formula & system & method & remark & barrier height from the separately adsorbed reactants [eV] \\
\hline
reaction Ru(PhEt)* + O* → Ru(cyclo[C(CHCH3)CHCHCHCHCH])* + OH* on Ru(10-11) & PhEt: ethylbenzene & RPBE//rev-vdW-DF2 & the barrier may be too low, as DFT didn't follow the whole path & 1.24 \\